Calculated properties

DFT-LDA predicts that the (11-20) surface of CsRbLa2O4 in P-6m2 (5.6 Å film) has an ionization potential (IP) of 2.55 eV.
HSE06 hybrid DFT predicts that a 2D form of Ge2SnF8 in C2/m, monoclinic (1-layer slab) has an ionization potential (IP) of 7.82 eV.
DFT (PBEsol) predicts that a (10-10) slab of RbAgF2 in R-3m, rhombohedral (4.7 Å thick) has an ionization potential (IP) of 4.54 eV.
r2SCAN meta-GGA gives a (11-20) slab of wurtzite aluminum phosphide in P6_3mc, hexagonal (11.6 Å thick) an ionization potential (IP) of 6.02 eV.
DFT (PBEsol) gives a (11-20) slab of RbAuTe in P6_3/mmc, hexagonal (9.4 Å thick) an ionization potential (IP) of 4.25 eV.
r²SCAN+SOC gives a (1 1 0) slab of TiTe4 in P4/mcc, tetragonal (9.1 Å thick) an ionization potential (IP) of 4.67 eV.
PBEsol+D3(BJ) gives the (100) surface of BaSiTe3 in P-1 (22.6 Å film) an ionization potential (IP) of 4.65 eV.
vdW-DF-cx predicts that a (11-20) slab of YCuS2 in P3m1, trigonal (7.7 Å thick) has an ionization potential (IP) of 4.47 eV.
LAK predicts that a (1 0 0) slab of HfSn2GeO8 in Cmmm, orthorhombic (9.9 Å thick) has an ionization potential (IP) of 7.29 eV.
DFT-LDA gives a (1 1 0) slab of NH4At in P-43m, cubic (9.2 Å thick) an ionization potential (IP) of 4.93 eV.
DFT (PBEsol) predicts that a (11-20) slab of KRhSe2 in P-3m1, trigonal (9.6 Å thick) has an ionization potential (IP) of 3.63 eV.
r2SCAN meta-GGA predicts that a (0 1 0) slab of BeZnS2 in Pmc2_1, orthorhombic (6.3 Å thick) has an ionization potential (IP) of 6.33 eV.
r²SCAN+rVV10 predicts that a 2D form of WMoS3Te in Pm, monoclinic (2-layer stack) has an ionization potential (IP) of 6.00 eV.
HSE12s predicts that a (1 0 0) slab of KLiCrO4 in I-4, tetragonal (8.3 Å thick) has an ionization potential (IP) of 8.11 eV.
r2SCAN meta-GGA gives a (10-10) slab of CsK2At3 in P-3m1, trigonal (13.5 Å thick) an ionization potential (IP) of 4.59 eV.
r2SCAN meta-GGA gives a (11-20) slab of Al5PAsSb3 in R3m, rhombohedral (8.4 Å thick) an ionization potential (IP) of 5.31 eV.